Q: What does BEEF-vdW give for DyCd2 in P6/mmm, #191?
A: The density of states within about 0.2 eV of the Fermi level is 2.376 states/eV per atom, the mean Fermi velocity is 1.485 10⁵ m/s, the spin polarisation near the Fermi level is -72.79 % and the largest spin moment on one atom is 4.438 μB.

Q: What does SOGGA give for LaYAg2(110) in Fm-3m, #225 (thickness t = 13.0 Å)?
A: The density of states within about 0.2 eV of the Fermi level is 1.041 states/eV per atom.

Task: estimate the DFT (LDA) result for VWSi4 in P4/mmm, #123.
Answer: density of states within about 0.2 eV of the Fermi level 0.314 states/eV per atom

Q: What does DFT-HSE06 give for V5Ru6Zn(010) in Cmmm, #65 (thickness t = 6.3 Å)?
A: The density of states within about 0.2 eV of the Fermi level is 0.747 states/eV per atom.

Task: estimate the r2SCAN+D3(BJ) result for the (010) surface of Zr2ZnSi in Amm2 (3.8 Å film).
Answer: density of states within about 0.2 eV of the Fermi level 0.838 states/eV per atom

Q: What does HSEsol+SOC give for Ti2NbRh3(110) in P4/mmm, #123 (thickness t = 6.2 Å)?
A: The density of states within about 0.2 eV of the Fermi level is 0.510 states/eV per atom.

Task: estimate the DFT (LDA) result for the (100) surface of Zr2Al3 in Fdd2 (7.2 Å film).
Answer: density of states within about 0.2 eV of the Fermi level 0.864 states/eV per atom

Task: estimate the DFT-PBEsol result for Co3Al4(11-20) in R3m, #160 (thickness t = 4.1 Å).
Answer: density of states within about 0.2 eV of the Fermi level 1.025 states/eV per atom, spin polarisation near the Fermi level -43.58 % and largest spin moment on one atom 1.665 μB

Q: What does DFT-HSE06 give for Ni3AuInBi(11-20) in P3m1, #156 (thickness t = 8.8 Å)?
A: The density of states within about 0.2 eV of the Fermi level is 0.418 states/eV per atom.

Q: What does N12 give for an atomically thin sheet of titanium diselenide in R-3m, #166 (2 monolayers)?
A: The density of states within about 0.2 eV of the Fermi level is 0.306 states/eV per atom.

Task: estimate the HISS result for Mn3Rh in Pm-3m, #221.
Answer: density of states within about 0.2 eV of the Fermi level 0.611 states/eV per atom and mean Fermi velocity 5.657 10⁵ m/s

Task: estimate the DFT-r2SCAN result for the (100) surface of BaPdInSn2 in I4mm (4.8 Å film) (remark: doubtful).
Answer: density of states within about 0.2 eV of the Fermi level 0.458 states/eV per atom

Task: estimate the DFT (LDA) result for Ni2SeTe2(001) in P-1, #2 (thickness t = 14.9 Å).
Answer: density of states within about 0.2 eV of the Fermi level 0.712 states/eV per atom

Task: estimate the optPBE-vdW result for ordered Ba0.5Ca0.5ZnSn(11-20) in P-3m1, #164 (thickness t = 9.3 Å).
Answer: density of states within about 0.2 eV of the Fermi level 0.186 states/eV per atom

Task: estimate the OFR2 result for In3AsSb2(010) in Cmc21, #36 (thickness t = 9.3 Å).
Answer: density of states within about 0.2 eV of the Fermi level 0.356 states/eV per atom

Task: estimate the DFT-PBEsol result for the (11-20) surface of LuPtP in P-6m2 (6.1 Å film).
Answer: density of states within about 0.2 eV of the Fermi level 0.358 states/eV per atom